Computed values

Q: What does ωB97M-V/SMD//B3LYP-D4 with no outer waters and a literature proton hydration energy give for the acid ionization of [NbO(H2PO4)(OH)2(H2O)2] to [NbO(HPO4)(OH)2(H2O)]⁻ and H⁺ with loss of H2O in aqueous solution (ligand, in any protonation state: phosphate) (remark: this method missed its lab check; the method's mean absolute error on like measurements is 4.1 log units)?
A: The acid dissociation exponent at 25 °C is -1.4 and the ΔG°_rxn(25 °C) is -8.2 kJ/mol.

Task: estimate the ωB97M-V/SMD//B3LYP-D4 with 12 explicit outer waters result for the acid–base equilibrium [VCl(H2O)5]²⁺ ⇌ H⁺ + [VCl(OH)(H2O)4]⁺ in aqueous medium (remark: this method missed its lab check; the method's mean absolute error on like measurements is 1.6 log units).
Answer: acid dissociation exponent at 25 °C 0.6 and ΔG°_rxn(25 °C) 3.6 kJ/mol

Q: What does LC-ωPBE-D3(BJ)/SMD//B3LYP-D4 with no outer waters and a literature proton hydration energy give for the reaction [Ni(C3H2O4)(H2O)4](aq) ⇌ [Ni(C3H2O4)(OH)(H2O)3]⁻(aq) + H⁺(aq) (ligand, in any protonation state: malonate) (remark: the same calculation in ωB97M-V/SMD missed its lab check; the method's mean absolute error on like measurements is 4.1 log units)?
A: The acid dissociation exponent at 25 °C is 15.7.

Task: estimate the PBE0-D3(BJ)/SMD//B3LYP-D4 with 12 explicit outer waters result for the aqueous equilibrium [In(C6H5O2)(H2O)5]²⁺ ⇌ [In(C6H4O2)(H2O)4]⁺ + H2O + H⁺ (ligand, in any protonation state: catecholate) (remark: the same calculation in ωB97M-V/SMD missed its lab check; the method's mean absolute error on like measurements is 2.2 log units).
Answer: acid dissociation exponent at 25 °C -0.6

Q: What does PBE0-D3(BJ)/SMD//B3LYP-D4 with no outer waters and a literature proton hydration energy give for the reaction [Ti(C2H3O2)(OH)3(H2O)] + H2O ⇌ [TiO(C2H3O2)(OH)2(H2O)2]⁻ + H⁺ in aqueous solution (ligand, in any protonation state: acetate) (remark: the same calculation in ωB97M-V/SMD missed its lab check; the method's mean absolute error on like measurements is 4.1 log units)?
A: The acid dissociation exponent at 25 °C is 10.8.

Q: What does ωB97M-V/SMD//B3LYP-D4 with no outer waters and a literature proton hydration energy give for the acid dissociation CH6N⁺ ⇌ CH5N + H⁺ in water (ligand, in any protonation state: methylamine) (remark: this method missed its lab check; the method's mean absolute error on like measurements is 3.0 log units)?
A: The acid dissociation exponent at 25 °C is 7.5 and the ΔG°_rxn(25 °C) is 42.7 kJ/mol.

Q: What does r2SCAN-D4/SMD//B3LYP-D4 with 12 explicit outer waters give for the aqueous equilibrium C7H7N2⁺ ⇌ C7H6N2 + H⁺ (ligand, in any protonation state: benzimidazole) (remark: the method's mean absolute error on like measurements is 2.0 log units)?
A: The acid dissociation exponent at 25 °C is 3.5.

Task: estimate the LC-ωPBE-D3(BJ)/SMD//B3LYP-D4 with no outer waters and a literature proton hydration energy result for the acid–base equilibrium [Ga(C5H7O2)(H2O)4]²⁺ ⇌ H⁺ + [Ga(C5H7O2)(OH)(H2O)3]⁺ in aqueous medium (ligand, in any protonation state: acetylacetonate) (remark: the same calculation in ωB97M-V/SMD missed its lab check; the method's mean absolute error on like measurements is 4.1 log units).
Answer: acid dissociation exponent at 25 °C 1.1

Q: What does r2SCAN-D4/SMD//B3LYP-D4 with 12 explicit outer waters give for the acid–base equilibrium [In(OH)(H2O)5]²⁺ ⇌ H⁺ + [In(OH)2(H2O)4]⁺ in aqueous medium (remark: the same calculation in ωB97M-V/SMD missed its lab check; the method's mean absolute error on like measurements is 2.6 log units)?
A: The acid dissociation exponent at 25 °C is 1.0.

Task: estimate the r2SCAN-D4/SMD//B3LYP-D4 with 12 explicit outer waters result for the deprotonation of aqueous [Ru(C2H3N3)(H2O)5]³⁺ to give [Ru(C2H3N3)(OH)(H2O)4]²⁺ and H⁺ (ligand, in any protonation state: 1,2,4-triazole) (remark: the same calculation in ωB97M-V/SMD missed its lab check; the method's mean absolute error on like measurements is 2.6 log units).
Answer: acid dissociation exponent at 25 °C -4.3

Task: estimate the PBE0-D3(BJ)/SMD//B3LYP-D4 with no outer waters and a literature proton hydration energy result for the acid–base equilibrium [RuF(H2O)5]²⁺ ⇌ H⁺ + [RuF(OH)(H2O)4]⁺ in aqueous medium (remark: the same calculation in ωB97M-V/SMD missed its lab check; the method's mean absolute error on like measurements is 4.1 log units).
Answer: acid dissociation exponent at 25 °C -0.9

Task: estimate the ωB97M-V/SMD//B3LYP-D4 with 12 explicit outer waters result for the deprotonation of aqueous C4H6NO4⁻ to give C4H5NO4²⁻ and H⁺ (ligand, in any protonation state: iminodiacetate) (remark: the method's mean absolute error on like measurements is 1.1 log units; a structure keeps a stray imaginary mode).
Answer: acid dissociation exponent at 25 °C 8.2 and ΔG°_rxn(25 °C) 46.6 kJ/mol

Task: estimate the LC-ωPBE-D3(BJ)/SMD//B3LYP-D4 with no outer waters and a literature proton hydration energy result for the aqueous equilibrium [Zn(OH)3(H2O)]⁻ ⇌ [Zn(OH)4]²⁻ + H⁺ (remark: the same calculation in ωB97M-V/SMD missed its lab check; the method's mean absolute error on like measurements is 4.1 log units).
Answer: acid dissociation exponent at 25 °C 17.9

Task: estimate the ωB97M-V/SMD//B3LYP-D4 with 12 explicit outer waters plus a DLPNO-CCSD(T) correction found without them result for the aqueous equilibrium [Ge(C3H2O4)(OH)3(H2O)]⁻ ⇌ [Ge(C3H2O4)(OH)4]²⁻ + H⁺ (ligand, in any protonation state: malonate) (remark: the same calculation in ωB97M-V/SMD missed its lab check; the method's mean absolute error on like measurements is 1.9 log units; a species often fell apart among outer waters).
Answer: acid dissociation exponent at 25 °C 4.1

Task: estimate the PBE0-D3(BJ)/SMD//B3LYP-D4 with no outer waters and a literature proton hydration energy result for the formation of neutral [V(OH)3(H2O)3] and H⁺ from the [V(OH)2(H2O)4]⁺ cation in water (remark: the same calculation in ωB97M-V/SMD missed its lab check; the method's mean absolute error on like measurements is 4.1 log units).
Answer: acid dissociation exponent at 25 °C 9.4

Task: estimate the ωB97M-V/SMD//B3LYP-D4 with 12 explicit outer waters plus a DLPNO-CCSD(T) correction found without them result for the acid–base equilibrium [Sn(C2H3N3)(H2O)3]²⁺ ⇌ H⁺ + [Sn(C2H3N3)(OH)(H2O)2]⁺ in aqueous medium (ligand, in any protonation state: 1,2,4-triazole) (remark: the same calculation in ωB97M-V/SMD missed its lab check; the method's mean absolute error on like measurements is 1.9 log units).
Answer: acid dissociation exponent at 25 °C 2.5